| Formula | System | Functional | Remark | Result |
|---|---|---|---|---|
| reaction Ru(EtCp)(dmpd)(g) + 4 CH3CH(CH3)OH(g) → Ru(s) + 4 CH3C(CH3)O(g) + 7 C2H4(g) | dmpd: 2,4-dimethylpentadienyl | optB88-vdW//rev-vdW-DF2 | this method missed its lab check, putting depositions too far uphill | electronic reaction energy 4.89 eV; reaction free energy with each gas at 1 bar (200 °C) -0.96 eV; reaction free energy with each gas at 1 bar (300 °C) -2.03 eV; reaction free energy with each gas at 1 bar (400 °C) -3.09 eV |
| Cl atom transfer from adsorbed TaCl$_{5}$ to the Si-terminated TaSi$_{2}$(10$\bar{1}$2) surface, leaving TaCl$_{4}$* | - | harmonic transition-state theory on RPBE//rev-vdW-DF2 | - | log10 of the forward rate constant in s⁻¹ (200 °C) 10.6; log10 of the forward rate constant in s⁻¹ (300 °C) 11.1; log10 of the forward rate constant in s⁻¹ (400 °C) 11.4; log10 of the backward rate constant in s⁻¹ (300 °C, per site at unit coverages) 6.6; log10 of the reaction probability per collision from the gas (300 °C) -7.5 |
| Si(001)-2×1 with H background coverage around the reaction site and one P atom just beneath that site | reaction SiHCl3(g) → SiHCl2* + Cl* (dissociative adsorption) at the two atoms of one dimer (bare Si and bare Si), cell cross-section 2.36 nm² parallel to the surface | RPBE//r²SCAN+rVV10 | not checked against measurements | adsorption energy before reaction (negative if bound) 0.27 eV; reaction energy (from the separated reactants to the product) -0.62 eV |
| amorphous InGaZnO_x (In/Ga/Zn molar ratio 4/1/1) | 10 non-hydroxyl O atoms (those within 4 Å of the defect) at interstitial H (charge +1; as a hydroxyl; nearest metals Ga at 2.5 Å, In at 2.5 Å, In at 2.5 Å, Zn at 2.7 Å and In at 3.3 Å) | DFT (r2SCAN) | not checked against measurements; a learned potential made the glass; without the cell's charged background, about 0.2 eV higher per unit of positive charge | mean initial-state O 1s binding-energy shift (relative to the same atoms without the defect) 0.14 eV |